Calculated properties

Task: estimate the hybrid DFT (HSE06) result for a (110) film of LaCN2F (about 13 Å thick (on the ordered crystal's own axes), with Cl for the outermost F).
Answer: calculated energy band gap 4.1 eV

Q: What does r²SCAN+SOC give for an antifluorite rubidium(I) oxide(110) slab (19.0 Å film)?
A: The calculated energy band gap is 1.2 eV.

Task: estimate the hybrid DFT (HSE06) result for WRu2Ir (space group Cmcm).
Answer: calculated energy band gap 0.0 eV

Task: estimate the DFT-PBEsol result for the (10-10) surface of ZrNiAl (space group P-62m) (11.8 Å film).
Answer: calculated energy band gap 0.0 eV

Task: estimate the hybrid DFT (HSE06) result for a Cs3VO2S2(100) slab (space group Imm2) (16.3 Å film).
Answer: calculated energy band gap 3.2 eV

Q: What does DFT (LDA) give for MgV4AlC2 (space group P-6m2)?
A: The calculated energy band gap is 0.0 eV.

Task: estimate the hybrid DFT (HSE06) result for a Sr2AlGeAs(100) slab (space group P21/m) (14.6 Å film).
Answer: calculated energy band gap 0.5 eV

Q: What does DFT (r2SCAN) give for RbCdInI6 (space group P312)?
A: The calculated energy band gap is 2.2 eV.

Task: estimate the DFT (r2SCAN) result for Zr4AsSe5 (space group C2/m).
Answer: calculated energy band gap 0.0 eV

Task: estimate the hybrid DFT (HSE06) result for a GaAl2PAs2(100) slab (space group Immm) (5.4 Å film).
Answer: calculated energy band gap 0.0 eV

Task: estimate the DFT-PBEsol result for a PbN3Br(010) slab (space group Pnma) (4.2 Å film).
Answer: calculated energy band gap 2.8 eV

Task: estimate the MS-PBEl result for a (001) film of NbGe (about 10 Å thick, with Ti for the outermost Nb).
Answer: calculated energy band gap 0.0 eV

Task: estimate the hybrid DFT (HSE06) result for a (110) film of Y8RuCu2 (about 10 Å thick (on the ordered crystal's own axes), with Lu for the outermost Y).
Answer: calculated energy band gap 0.0 eV

Task: estimate the N12-SX result for a Mg2Nb2O7(010) slab (space group C2/m) (13.1 Å film).
Answer: calculated energy band gap 5.4 eV

Q: What does hybrid DFT (HSE06) give for an α-uranium disilicide(100) slab (7.7 Å film)?
A: The calculated energy band gap is 0.0 eV.

Task: estimate the HSE12 result for Mg6Te5Se (space group C2/m).
Answer: calculated energy band gap 1.4 eV